First-principles data

## LiZrMn$_{2}$Se$_{6}$ [P-3m1], $\mathrm{v_{Se}}^{×}$ center (next to 3 Zr), 30 atoms/cell
rVV10 results
density of states N(E) averaged over approximately E$_{F}$ ± 0.4 eV: 0.682 states/eV per atom
DOS spin polarization near E$_{F}$: 11.69 %
max. atomic spin moment m$_{s}$: 3.475 μB

## RbBrF6 [R-3m], (11-20) surface, 7.8 Å film
LDA results
valence band maximum below the vacuum level: 8.58 eV

## ordered BaLaSb$_{0.5}$As$_{0.5}$ [Cmcm]
vdW-DF3-opt2 results
volume per atom: 34.9 Å3/atom

## Ir$_{7}$Rh$_{3}$ [C2/m], (110) surface plane, thickness t = 11.0 Å
OFR2 results
density of states N(E) averaged over approximately E$_{F}$ ± 0.2 eV: 1.228 states/eV per atom

## chalcopyrite zinc silicon diarsenide, $\mathrm{B_{Si}}$ center, 1 out of 8
r2SCAN results
optical reflectivity at a wavelength of 589 nm: 31.73 %
refractive index at 589 nm: 3.578
extinction coefficient k at 589 nm: 0.072
refractive index at 193 nm: 1.544
extinction coefficient k at 193 nm: 2.625

## Sr$_{3}$RhC$_{3}$P$_{2}$N [Pm]
N12 results
volume per atom: 21.0 Å3/atom

## D019 Co3Pt [P63/mmc], (0001) surface, 4.1 Å film
r²SCAN+rVV10 results
density of states N(E) averaged over approximately E$_{F}$ ± 0.2 eV: 0.844 states/eV per atom
DOS spin polarization near E$_{F}$: -64.05 %
max. atomic spin moment m$_{s}$: 2.170 μB

## Pb$_{3}$SnS$_{3}$Se [R3m], $\mathrm{Pb_{Se}}^{×}$ center, 32 atoms/cell
r2SCAN results
remark: doubtful: the moment doesn't fit the electron count, so bands are partly filled on this k-mesh
total spin moment m$_{s}$ of the cell: 1.778 μB
max. atomic spin moment m$_{s}$: 0.475 μB

## ordered Sn$_{0.8}$Ge$_{0.2}$Te [I4]
r2SCAN results
ΔE$_{f}$: -0.21 eV per atom

## SbSe$_{2}$ [P-3m1], free-standing 2D crystal, 5 monolayers
r²SCAN+D3(BJ) results
density of states N(E) averaged over approximately E$_{F}$ ± 0.2 eV: 0.543 states/eV per atom

## Ca3Mg2In3 [Immm], (010) surface, 7.4 Å film
LDA results
remark: doubtful
density of states N(E) averaged over approximately E$_{F}$ ± 0.2 eV: 0.817 states/eV per atom

## CrGa$_{4}$ [Im-3m], $\mathrm{Cr_{Ga}}^{×}$ center, 25 atoms/cell
r2SCAN results
remark: doubtful
mean outward displacement of first-shell atoms from the defect site: 0.037 Å
displacement d$_{max}$ of the most displaced host atom: 0.039 Å